First-principles data

YBr2 (I4/mmm), (107) surface by r2SCAN+rVV10 => surface energy per unit area 0.3 J/m^2
AlN₂Ti (No. 166) by Meep, on r2SCAN => extinction ratio of the wire grid at 248 nm 16.1 dB, wire-grid polarizer transmittance at 248 nm 57 %
scheelite-type INaO₄ by r2SCAN+rVV10 => D_calc 4.38 g/cc, energy relative to competing phases 107 meV atom⁻¹, crystal binding energy relative to isolated atoms 3.08 eV/atom [measured: density = 4174 kg/m³ (tetragonal, 298 K)]
O₂Sr (No. 152) by r2SCAN+rVV10 => theoretical band gap 3.6 eV
AuS₂Sc (No. 166) by HSE06 => theoretical band gap 2.1 eV
InO₄SiY (No. 62) by r²SCAN => mean atomic volume 15 Å³ per atom
L12 Pd₃Pt by r²SCAN => D_calc 14.22 g/cc, energy relative to competing phases 4 meV atom⁻¹, crystal binding energy relative to isolated atoms 4.52 eV/atom, DOS at E_F 1.35 per eV per atom
Be₂₄Mg₆S₅Se₂₅ (No. 115) by r2SCAN+rVV10 => heat of formation -1.1 eV/atom
AsHgKNaSbSr (No. 26) by HSE06 with spin-orbit coupling => conduction-band-edge spin splitting calculated with HSE06 20 meV, CBM k-linear spin-splitting strength (HSE06+SOC) 1.14 eV Å, HSE06 Rashba fraction of the CBM spin texture 90 %, fraction of the CBM spin texture along a single axis (HSE06) 80 %, overall uniaxial spin fraction at the conduction band minimum in HSE06 79 %, valley splitting Δ_v of the valence band edge at the HSE06 level 0.000 meV
FLiMgO₄Ta₂ (No. 188) by HSE06 => theoretical smallest direct gap 2.76 eV
ordered IrSb₂.₅As₀.₅ (No. 12), (010)-oriented surface by r²SCAN => surface energy per unit area 1.0 J/m^2
Ti2NbAg4Au2In (P4/mmm) by r²SCAN => D_calc 10.58 g/cc, crystal binding energy relative to isolated atoms 3.80 eV/atom, DOS at E_F 0.608 per eV per atom